DFT results

Within SevenNet-l3i5 (machine-learned potential), TiTa$_{2}$Sr$_{3}$O$_{9}$ (P$\bar{3}$m1, trigonal) is found to have an incompressibility of 163 GPa.
Within DFT-r2SCAN, Mg$_{2}$GeS$_{4}$ (Fd$\bar{3}$m, cubic) is found to have an incompressibility of 78 GPa.
Sn$_{2}$ZrO$_{6}$ (P$\bar{3}$1m, trigonal) was studied in rigid-ion Morse (force field), where its incompressibility equals 223 GPa.
Rh7Co (I4/mmm) was studied in MACE-MPA-0 (machine-learned potential), where its incompressibility equals 276 GPa.
Within DFT-PBEsol, YbTlS$_{2}$ (P6$_{3}$/mmc, hexagonal) (on the lattice of CsYbS2) is found to have an incompressibility of 30 GPa.
Within r2SCAN+rVV10, tin dibromide (P$\bar{3}$m1, trigonal) (on the lattice of GeBr2) is found to have an incompressibility of 38 GPa.
Within SevenNet-0 (machine-learned potential), LuSiO (R$\bar{3}$m, rhombohedral) is found to have an incompressibility of 133 GPa.
Sn$_{3}$NiRu$_{2}$ (Cmmm, orthorhombic) (on the lattice of Fe2NiSn3) was studied in DFT-PBEsol, where its incompressibility equals 223 GPa.
Within DFT-r2SCAN, In$_{2}$La$_{4}$O (I4/mmm, tetragonal) is found to have an incompressibility of 56 GPa.
Within PET-OMat-S (machine-learned potential), Al$_{2}$AgCo (Fm$\bar{3}$m, cubic) is found to have an incompressibility of 129 GPa.
Within PET-OMat-S (machine-learned potential), Y$_{2}$Ca$_{6}$O (Fm$\bar{3}$m, cubic) is found to have an incompressibility of 23 GPa.
PtSr$_{2}$ (R$\bar{3}$m, rhombohedral) was studied in SevenNet-l3i5 (machine-learned potential), where its incompressibility equals 15 GPa.